Simulation summary

compound, symmetry, functional, wavelength (dip in reflectance) [nm], reflectance (dip in reflectance) [%]
La3PdZn2, #123, r²SCAN, 580, 55